## Ba3Cu2Mg2Sb4 (P-3m1), substitutional Rb impurity at the Ba site (12-fold site), 1-in-12 replacement
HSE06 results
calculated largest energy gap near the Fermi level: 0.636 eV
calculated energy gap between occupied and unoccupied states: 0.000 eV

## Co3Nb2Sn (P6_3/mmc), (10-10) face, 4.3 Å slab
r2SCAN results
surface formation energy: 2.44 J/m^2

## As2Pt2Sr (P2_1/c), (010) face, 4.5 Å slab
r2SCAN results
mean distance to the closest neighbouring atom: 2.604 Å
slab thickness between the outermost nuclei: 2.734 Å
minimum nearest-neighbour distance: 2.477 Å

## TaCrAlC (P63mc), (10-10) surface, 10.3 Å film
PET-OMat-S (machine-learned potential) results
surface formation energy: 2.60 J/m^2

## Ta2O5 (tantalum pentoxide) (Cmmm), substitutional Pd impurity at the Ta site, 1-in-8 replacement
CAM-B3LYP results
calculated energy gap between occupied and unoccupied states: 3.012 eV
total spin magnetic moment of the cell: 1 Bohr magnetons
highest spin magnetic moment among all atomic sites: 0.357 Bohr magnetons

## Pt3GeBi5 (P31m), (10-10) surface, 11.4 Å film
HSE06 results
vacuum work function: 4.21 eV

## In3Ga5As8 (Fmm2), neutral As vacancy (next to 4 Ga), 32-atom cell, from the pure elements
LDA results
remark: doubtful: it includes the strain energy of another functional's geometry
defect formation enthalpy ΔHf: 3.18 eV

## Ge2Sb4STe7 (Pm)
HSE12s+SOC results
remark: doubtful: the gap is so narrow that the bands may be crossed or inverted
calculated energy band gap: 0.07 eV

## NbO8Ti3 (Pmm2), neutral Nb antisite on the Ti site (site 1 of 3), 24-atom supercell, referenced to the pure elements
PET-MAD-S 1.6 (machine-learned potential) results
defect formation enthalpy ΔHf: 2.35 eV

## Sc4SiSe3 (I4/mmm), (100) surface, 5.4 Å film
HSE06 results
remark: doubtful
N(E) within ~0.2 eV of EF: 0.350 states/eV per atom

## AgSb5Sn4 (I4/mmm), (001) face, 15.0 Å slab
r2SCAN results
mean distance to the closest neighbouring atom: 2.962 Å
slab thickness between the outermost nuclei: 12.24 Å
minimum nearest-neighbour distance: 2.842 Å

## In2MnZr6 (P-62m), neutral Mn antisite on the In site, periodic cell with 27 atoms
PBEsol+DMFT results
maximum dynamically screened moment of a d shell in the paramagnetic state: 0.713 Bohr magnetons
maximum equal-time d-shell moment: 2.207 Bohr magnetons

## InSrZn2 (R3m), (11-20) face, 8.8 Å slab
vdW-DF3-opt1 results
remark: doubtful
N(E) within ~0.2 eV of EF: 0.607 states/eV per atom

## Ga2MoTa2 (P4/mbm)
PBEsol results
volume: 15.9 Å^3/atom

## CoFeGaSi (F-43m)
PBEsol results
K0: 229 GPa

## FeNiTi4 (P4/mmm), (110) face, 8.4 Å slab
r2SCAN+rVV10 results
vacuum work function: 4.19 eV

## Cd2HgSe2Te (Imm2)
Stillinger-Weber (force field) results
K0: 48 GPa

## S5Se3TaW3 (P3m1), substitutional Sb impurity at the W site (site 1 of 3), 1-in-9 replacement
LDA results
N(E) within ~0.4 eV of EF: 0.273 states/eV per atom

## PtZn3 (C2/m), neutral Zn vacancy (site 2 of 3), 32-site supercell, μ_Pt at the Pt-rich limit
HSE06 results
remark: doubtful: it includes the strain energy of another functional's geometry
defect formation enthalpy ΔHf: 0.23 eV

## LaZnC (C2/m), Ni substituting for Zn, 1 in 8
optB88-vdW results
N(E) within ~0.4 eV of EF: 0.705 states/eV per atom

## Ga2SeY2 (R-3m)
PBEsol results
remark: without LO-TO splitting
maximum zone-center phonon frequency (no LO-TO splitting): 271 cm-1

## Y5S7 (C2/m), P substituting for S (site 2 of 4), 1 in 21
r2SCAN+rVV10 results
energy of substitution: 1.98 eV

## CdNa2Sb2Yb (Pmc2_1), substitutional Ag impurity at the Cd site, 1-in-4 replacement
PBEsol0 results
remark: doubtful; 4f moments left out
total spin magnetic moment of the cell: 0.000 Bohr magnetons
highest spin magnetic moment among all atomic sites: 0.000 Bohr magnetons

## MoPd2 (Cmcm), (100) face, 16.4 Å slab
r2SCAN results
vacuum work function: 4.97 eV